kotulskite (palladium monotelluride) in P6$_3$/mmc, No. 194
functional: MS2
E$_{form}$: -0.4 eV atom⁻¹
experimental value: formation enthalpy = -9 kcal/mol (298 K)

CoTi2O4 in Fd-3m
functional: DFT (PBEsol)
remark: doubtful
E$_{form}$: -2.3 eV atom⁻¹

Al$_7$InN$_2$Sb$_6$ in Pmm2, No. 25
functional: PET-OMAD-S (machine-learned potential)
E$_{form}$: -0.1 eV atom⁻¹

NbTaHf$_4$Se$_6$Te$_6$ in P1, No. 1
functional: rVV10
E$_{form}$: -0.8 eV atom⁻¹

Y2ScInN in P4/mmm
functional: PET-OMat-S (machine-learned potential)
E$_{form}$: -1.1 eV atom⁻¹

Ti2MoSe2Te4 in P3m1
functional: r²SCAN+rVV10
E$_{form}$: -0.6 eV atom⁻¹

In$_3$PtZr$_4$ in P4/mmm, No. 123
functional: HSE06 hybrid DFT
E$_{form}$: -0.6 eV atom⁻¹

AuCs$_5$AsP in R-3m, No. 166, R-3m chemical order, 0% hetero-pairs
functional: HSE06 hybrid DFT
E$_{form}$: -0.4 eV atom⁻¹